Calculated properties

compound; symmetry; system; functional; remark; Fermi contact hyperfine parameter a of ¹¹⁵In [MHz]; ¹¹⁵In anisotropic HF coupling A_aniso (A∥ = A_iso + 2A_aniso) [MHz]
bixbyite In2O3; Ia-3; Mg on In's site next to Mg on In's site, charge -1, spin 1/2, on the In site with 6 O at a mean 2.18 Å and the In site with 6 O at a mean 2.19 Å, about C1 symmetry, nucleus: In with 6 O at 2.12 to 2.27 Å, 2.27 Å from the atom with the most spin; hybrid DFT (HSE06); "this charge is never the stable one; the isotropic part lacks core polarization"; -66.4; -2.83
indium phosphide (InP); -; As_In center, charge +1, spin 1/2, about Td symmetry, nucleus: In with 4 P at 2.55 to 2.56 Å, 4.93 Å from the atom with the most spin, mean of 6 alike; DD-PBE0 on HSE06 geometries; the isotropic part lacks core polarization; 4.58; 0.13